Simulation summary

With HSE06-D3//r²SCAN+rVV10, we obtain for dicobalt hexacarbonyl tert-butylacetylene adsorbed on bare In0.5Ga0.5As(110) (coverage 0.51 per nm², intact) (remark: the same calculation in r2SCAN+rVV10 missed its lab check; the alloy is an ordered stand-in) an adsorption energy (negative if bound) of -0.98 eV. With DD-r²SCAN, we obtain for Al on Y's site next to F on O's site in cubic Y2O3 (Ia-3) (in its lowest form at each charge) (remark: not checked against measurements) a min eig(Pij), elastic dipole tensor, q = +1, EF − E_VBM = 0 (positive for expansion) of -14.5 eV, a median eigenvalue of Pij for q = +1 and EF = Ev (positive = lattice expansion) of -13.9 eV and a maximum eigenvalue of the elastic dipole tensor Pij for q = +1 and EF = E_VBM (positive = expansive) of -10.4 eV. Calculations on one impact of a neutral 50 eV Ar atom on clean (100) surface of aluminum (incident along the normal, aimed at a point 0.1 Å from the highest Al atom, on a line that passes 0.10 Å from Al at the top and 1.90 Å from Al 2.1 Å below the top, slab at 0 K, depths below the host's highest atom, negative above it) with r²SCAN molecular dynamics (remark: one trajectory, not a mean) yield a kinetic energy of the substrate at t = 0.8 fs of 0.00 eV, a kinetic energy of the substrate at t = 5 fs of 0.00 eV, a kinetic energy of the substrate at t = 9.2 fs of 0.00 eV, a kinetic energy of the substrate at t = 13.4 fs of 0.04 eV, a kinetic energy of the substrate at t = 18 fs of 3.82 eV and a kinetic energy of the substrate at t = 19.1 fs of 9.22 eV. Calculations on the gas-phase reaction between NiCl2 and GeH3 yielding NiCl and GeH3Cl by abstraction with ωB97M-V//ωB97X-D3(BJ) (remark: this method missed its lab check on transition metals' reaction enthalpies) yield a molar reaction enthalpy ΔrH at T = 298 K of -61.1 kJ mol⁻¹, a ΔG_rxn (100 °C, 1 bar) of -58.6 kJ mol⁻¹, a ΔG_rxn (200 °C, 1 bar) of -58.4 kJ mol⁻¹, a ΔG_rxn (300 °C, 1 bar) of -58.2 kJ mol⁻¹ and a ΔG_rxn (400 °C, 1 bar) of -58.0 kJ mol⁻¹. With r²SCAN+rVV10, we obtain for the etch step *AsH + HF(g) → F (on 1 In) + *AsH-H (HF splitting its H-F bond; once the site has reacted with 1 HF) on (110) face of InAs with no preadsorbed species (1.57 nm² cell) (remark: the saddle covers only a later part of the step) an out-of-plane dipole change per cell at the transition state (relative to the surface before reaction, positive outwards) of 0.02 e Å. Calculations on gaseous MoCp(CO) (name: carbonyl(cyclopentadienyl)molybdenum) with binary-encounter-Bethe (BEB) theory on G0W0 levels//ωB97X-D3(BJ) (remark: not checked against measurements; a ground state's spin is unsure) yield a total ionization cross section at an incident electron energy of 8 eV of 0.771 Å², a total ionization cross section at an incident electron energy of 10 eV of 2.14 Å², a total ionization cross section at an incident electron energy of 12 eV of 3.77 Å², a total ionization cross section at an incident electron energy of 15 eV of 6.42 Å², a total ionization cross section at an incident electron energy of 20 eV of 11.1 Å² and a total ionization cross section at an incident electron energy of 30 eV of 17.4 Å². Calculations on an O atom (bonded to 3 Ga; 2.68 Å from the defect) at an O vacancy with one H 3.9 Å away (charge +1; as H on metal; the missing O was bonded to 3 Ga; the metals nearest to the vacant site are Ga at 1.8 Å, Ga at 2.1 Å, Ga at 2.4 Å, Ga at 2.9 Å and Ga at 3.2 Å) in a-Ga-Zn-O (cation ratio Ga:Zn = 5:1) with r2SCAN meta-GGA (remark: not checked against measurements; a learned potential made the glass; without the cell's charged background, about 0.2 eV higher per unit of positive charge; with the core hole its sign may differ) yield an O 1s binding energy shift in the initial-state approximation, relative to the O mean in the pristine film of 0.37 eV and a defect-induced initial-state shift in the O 1s binding energy of the same atom of -0.03 eV. Calculations on the reaction Si3H8* → SiH3SiH2SiH2* + H* on Co/Si-terminated CoSi(100) precovered with 1.3 iPr-amd per nm² (1.56 nm² cell, iPr-amd: N,N'-diisopropylacetamidinate) with harmonic transition-state theory on rev-vdW-DF2 (remark: this method missed its lab check on clean surfaces' barriers; no saddle, as the path falls straight to the products) yield a log10 of the reverse rate constant in s⁻¹ at 300 °C, per site at unit coverages of 11.4 and a log10 of the reactive sticking coefficient at 300 °C, neglecting site blocking by the layer of 0.0. With r²SCAN-D4/SMD//B3LYP-D4, we obtain for the aqueous cleavage of the Ge-F bond of Ge(OH)3-F by F⁻ (3 further explicit waters, etchant at 1 mol/L, associative path) (remark: this method missed its lab check) a ΔG of the reactant complex vs. separated reactants (25 °C) of -3.1 kJ mol⁻¹, a G(TS1) − G(separated reactants) for Ge–F formation at 25 °C of 10.6 kJ mol⁻¹, a free energy ΔG of the reaction intermediate referenced to infinitely separated reactants (adduct, 25 °C) of -25.1 kJ mol⁻¹, a Gibbs free energy of TS2 (Ge–F bond cleavage) relative to the separated reactants at 25 °C of 5.9 kJ mol⁻¹ and a free energy of the product complex with respect to the isolated reactants at 25 °C of -2.1 kJ mol⁻¹. Calculations on a recoiling Al atom in AlAs (F-43m) (bonded to 4 As, 144-atom cell at 0 K, kicked about 3° off [111], 3° from pointing at a bonded neighbour, on a line that passes 0.1 Å from the As atom 2.5 Å ahead, one trajectory after a recoil of 24.8 eV) with r²SCAN molecular dynamics yield a distance between the recoiling atom and its original site 409.22 fs into the recoil of 4.60 Å and a distance between the recoiling atom and its original site 608.88 fs into the recoil of 5.14 Å. With binary-encounter-Bethe (BEB) theory on G0W0 levels//ωB97X-D3(BJ), we obtain for gaseous GaCl3(C2H4) (name: trichloro(ethylene)gallium) (remark: not checked against measurements) a total ionization cross section at an incident electron energy of 100 eV of 17.3 Å², a total ionization cross section at an incident electron energy of 200 eV of 13.7 Å², a total ionization cross section at an incident electron energy of 500 eV of 8.21 Å² and a total ionization cross section at an incident electron energy of 1000 eV of 5.06 Å². Calculations on GaSb (F-43m) with C on 1.56% of the Sb sites (2.7×10²⁰ cm⁻³) (periodic array of neutral dopants, at the undoped r2SCAN+rVV10 lattice, no spin-orbit coupling) with r2SCAN meta-GGA (remark: not checked against measurements) yield a ratio of free-hole concentration to dopant concentration of 1.